Calculated properties

Sc2NiPd (P4/mmm)
functional: r2SCAN
plasma frequency: 6.51 eV
rms Fermi velocity: 6.57 ×10⁵ m/s
resistivity times mean free path: 7.72 ×10⁻¹⁶ Ω m²
lowest plasma frequency: 6.48 eV
highest plasma frequency: 6.52 eV
resistivity times mean free path along best axis: 7.69 ×10⁻¹⁶ Ω m²

Hf2Rh3In (P-3m1)
functional: r2SCAN
plasma frequency: 3.47 eV
rms Fermi velocity: 3.23 ×10⁵ m/s
resistivity times mean free path: 14.3 ×10⁻¹⁶ Ω m²
lowest plasma frequency: 3.39 eV
highest plasma frequency: 3.63 eV
resistivity times mean free path along best axis: 12.9 ×10⁻¹⁶ Ω m²

monoclinic Nb4V3Mo4 (C2/m)
functional: r2SCAN
plasma frequency: 5.76 eV
rms Fermi velocity: 4.68 ×10⁵ m/s
resistivity times mean free path: 7.60 ×10⁻¹⁶ Ω m²
lowest plasma frequency: 5.29 eV
highest plasma frequency: 6.43 eV
resistivity times mean free path along best axis: 6.31 ×10⁻¹⁶ Ω m²

cubic Rh2ZnSi (Fm-3m)
functional: r2SCAN
plasma frequency: 5.28 eV
rms Fermi velocity: 6.63 ×10⁵ m/s
resistivity times mean free path: 14.3 ×10⁻¹⁶ Ω m²

tetragonal Co5GaAl2B2 (P4/mbm)
functional: r2SCAN
plasma frequency: 1.95 eV
rms Fermi velocity: 3.26 ×10⁵ m/s
resistivity times mean free path: 45.3 ×10⁻¹⁶ Ω m²
lowest plasma frequency: 1.57 eV
highest plasma frequency: 2.55 eV
resistivity times mean free path along best axis: 27.0 ×10⁻¹⁶ Ω m²

orthorhombic Nb2Ni2Sn (Cmmm)
functional: r2SCAN
plasma frequency: 4.22 eV
rms Fermi velocity: 4.26 ×10⁵ m/s
resistivity times mean free path: 12.1 ×10⁻¹⁶ Ω m²
lowest plasma frequency: 3.28 eV
highest plasma frequency: 5.03 eV
resistivity times mean free path along best axis: 8.50 ×10⁻¹⁶ Ω m²

TaSb3S8 (R-3m)
functional: r2SCAN+rVV10
plasma frequency: 2.90 eV
rms Fermi velocity: 4.67 ×10⁵ m/s
resistivity times mean free path: 28.9 ×10⁻¹⁶ Ω m²
lowest plasma frequency: 0.75 eV
highest plasma frequency: 3.51 eV
resistivity times mean free path along best axis: 19.8 ×10⁻¹⁶ Ω m²

Sr2AgAu7 (P-4m2)
functional: r2SCAN
plasma frequency: 4.41 eV
rms Fermi velocity: 6.50 ×10⁵ m/s
resistivity times mean free path: 19.1 ×10⁻¹⁶ Ω m²
lowest plasma frequency: 4.17 eV
highest plasma frequency: 4.85 eV
resistivity times mean free path along best axis: 14.7 ×10⁻¹⁶ Ω m²

orthorhombic Ca2Pd5Au4 (Fmmm)
functional: r2SCAN
plasma frequency: 3.99 eV
rms Fermi velocity: 5.47 ×10⁵ m/s
resistivity times mean free path: 18.2 ×10⁻¹⁶ Ω m²
lowest plasma frequency: 3.13 eV
highest plasma frequency: 4.92 eV
resistivity times mean free path along best axis: 13.2 ×10⁻¹⁶ Ω m²

hexagonal Sc4C2BiP (P-6m2)
functional: r2SCAN
plasma frequency: 4.28 eV
rms Fermi velocity: 8.58 ×10⁵ m/s
resistivity times mean free path: 25.2 ×10⁻¹⁶ Ω m²
lowest plasma frequency: 0.08 eV
highest plasma frequency: 5.24 eV
resistivity times mean free path along best axis: 16.8 ×10⁻¹⁶ Ω m²

tetragonal Ni9SbAs2 (P4/mmm)
functional: r2SCAN
plasma frequency: 3.95 eV
rms Fermi velocity: 2.95 ×10⁵ m/s
resistivity times mean free path: 11.5 ×10⁻¹⁶ Ω m²
lowest plasma frequency: 3.56 eV
highest plasma frequency: 4.13 eV
resistivity times mean free path along best axis: 10.3 ×10⁻¹⁶ Ω m²

monoclinic Ta2Cr3B4 (P21/c)
functional: r2SCAN
plasma frequency: 3.15 eV
rms Fermi velocity: 2.83 ×10⁵ m/s
resistivity times mean free path: 14.9 ×10⁻¹⁶ Ω m²
lowest plasma frequency: 2.91 eV
highest plasma frequency: 3.41 eV
resistivity times mean free path along best axis: 13.0 ×10⁻¹⁶ Ω m²

La2Ru3Ge (R-3m)
functional: r2SCAN
plasma frequency: 3.27 eV
rms Fermi velocity: 3.14 ×10⁵ m/s
resistivity times mean free path: 16.6 ×10⁻¹⁶ Ω m²
lowest plasma frequency: 3.21 eV
highest plasma frequency: 3.30 eV
resistivity times mean free path along best axis: 16.2 ×10⁻¹⁶ Ω m²

orthorhombic La4GaSnO (Cmcm)
functional: r2SCAN
plasma frequency: 2.03 eV
rms Fermi velocity: 2.53 ×10⁵ m/s
resistivity times mean free path: 34.3 ×10⁻¹⁶ Ω m²
lowest plasma frequency: 1.84 eV
highest plasma frequency: 2.20 eV
resistivity times mean free path along best axis: 29.9 ×10⁻¹⁶ Ω m²

tetragonal BaLaMg2 (P4/mmm)
functional: r2SCAN
plasma frequency: 3.16 eV
rms Fermi velocity: 4.14 ×10⁵ m/s
resistivity times mean free path: 21.8 ×10⁻¹⁶ Ω m²
lowest plasma frequency: 2.71 eV
highest plasma frequency: 3.37 eV
resistivity times mean free path along best axis: 19.4 ×10⁻¹⁶ Ω m²

tetragonal BaEu2PtO5 (P-4b2)
functional: r2SCAN
plasma frequency: 0.63 eV
rms Fermi velocity: 0.65 ×10⁵ m/s
resistivity times mean free path: 87.9 ×10⁻¹⁶ Ω m²
lowest plasma frequency: 0.49 eV
highest plasma frequency: 0.85 eV
resistivity times mean free path along best axis: 53.6 ×10⁻¹⁶ Ω m²